DFT results

Q: What does HSE06-D3(BJ)//r2SCAN+rVV10 give for the reaction Si-H* + Al(OiPr)3 → Si-Al(OiPr)2* + iPrOH (ligand exchange on a hydrogen-ended surface) on dimerized silicon (100)-(2×1) with one Si–H bond per dimer atom (cell area 1.18 nm²) (remark: not checked against measurements)?
A: The E_ads before reaction (negative = bound) is -0.90 eV, the reaction energy after byproduct desorption, relative to the separated reactants is 0.27 eV, the reaction energy from isolated reactants to adsorbed products (before desorption) is -0.94 eV and the desorption energy of the gaseous byproduct is 1.21 eV.

Task: estimate the HSE06-D3(BJ)//r2SCAN+rVV10 result for the reaction Ge-H* + SiH3(NiPr2) → Ge-NiPr2* + SiH4 (ligand's swap with surface hydrogen) on Ge(100)-(2×1), with one H on each dimer atom (1.28 nm² cell) (remark: not checked against measurements).
Answer: reactant adsorption energy (negative if bound) -0.61 eV, net reaction energy including product desorption, from separated reactants to separated products 0.43 eV, reaction energy for the lowest-energy site found, between separated reactants and separated products 0.02 eV, reaction energy from separated reactants to adsorbed products, before desorption 0.06 eV and desorption energy E_des (gaseous product) 0.37 eV